First-principles data

r²SCAN+rVV10 gives BiY4S2 (Cmcm) a mean atomic volume of 25.0 Å³/atom. r²SCAN gives the (20-3) surface of Al15Cu16SbSe16S16 (C2) a surface energy per unit area of 0.49 J/m2. r²SCAN+rVV10 predicts that Y4Se5S (C2/m) has a bulk modulus K of 46 GPa. r²SCAN+rVV10 predicts that HgTeSe2 (C2/m) has a magnetic moment of 0.00 μ_B/atom. r²SCAN predicts that IrMg4La (P3221) has a ΔH_f of -0.30 eV atom⁻¹. r²SCAN predicts that Heusler Co2FeGe (Fm-3m) has a largest atom-resolved magnetic moment of 3.12 μB, a magnetisation μ_0M of 1.51 T and an absolute value of the spin polarization at E_F of 100 %. Experiment gives it a saturation moment per atom of 1.48 μB (Heusler). r²SCAN predicts that Pt5CdSi (P4/mmm) has a mean atomic volume of 15.9 Å³/atom. DD-RSH-CAM with spin-orbit coupling predicts that Ga3ScN4 (Cm) has a theoretical band gap E_g of 3.72 eV. a hydrogen-like model (on r²SCAN+rVV10's band mass) gives an interstitial yttrium atom (Y_i) in Sb16Se21S3 (P-1) (remark: a hydrogen-like estimate) an E_C − E_D (DD-RSH-CAM) of 0.00 eV and a DD-RSH-CAM depth of the defect's deepest level from the nearer band edge of 0.02 eV. r²SCANh predicts that Zn16TiGe8Si7N32 (P1) has a mean atomic volume of 10.8 Å³/atom. r²SCAN gives the (30-31) surface of Ag3Y7 (P63mc) a surface energy per unit area of 1.04 J/m2. GGA-PBEsol predicts that Al4SbAs3 (P-43m) has a mean atomic volume of 24.3 Å³/atom.